Simulation summary

formula, system, functional, remark, apparent activation energy relative to the gas-phase reactant [eV]
reaction MoCp(CO)2(NO)* → Mo(CO)2(NO)* + (Cp)* on Mo(110) precovered with 1.7 (Cp) per nm², A = 1.75 nm², rev-vdW-DF2, "this method missed its lab check on clean surfaces' barriers; the barrier may be too high, as the path starts above the reactants' lowest state", -3.38
I elimination from adsorbed cyclo[CH(SiI3)CHCHCHCH] to adsorbed cyclo[CH(SiI2)CHCHCHCH] plus adsorbed I on the Si-terminated CoSi2(111) surface, -, RPBE//rev-vdW-DF2, -, 1.18